Calculated properties

| compound | symmetry | system | functional | strain normal to the (0001) plane [%] |
|---|---|---|---|---|
| gray selenium (Se) | - | -1% (0001) biaxial strain | PBE+D3(BJ) | 0.583 |
| C | #166 | -1% (0001) biaxial strain | rev-vdW-DF2 | -0.261 |
| CGePbSi | #156 | -1.2% (0001) biaxial strain | PBEsol | 0.520 |
| alpha-CNa₂O₃ | - | +3% (0001) biaxial strain | PBE | -2.919 |
| SnZrO3 | R3m | +1% biaxial strain in the (0001) plane | PBEsol | -1.116 |
| BiGaO₃ | #161 | -0.75% (0001) biaxial strain | PBEsol | 0.487 |
| LaPt5 | P6/mmm | -3% biaxial strain in the (0001) plane | PBEsol | 2.201 |
| ZnSiN2 | P3m1 | +1.5% biaxial strain in the (0001) plane | PBEsol | -0.670 |
| AlO₄Sb | #152 | +1.5% (0001) biaxial strain | PBE | -0.591 |
| Ge₃N₈Si₃ | #174 | -3% (0001) biaxial strain | PBEsol | 1.456 |
| tetradymite-type Sb₂SeTe₂ | - | -0.8% (0001) biaxial strain | PBE+D3(BJ) | 0.840 |
| MoSe₄W | #187 | +1% (0001) biaxial strain | rev-vdW-DF2 | -0.481 |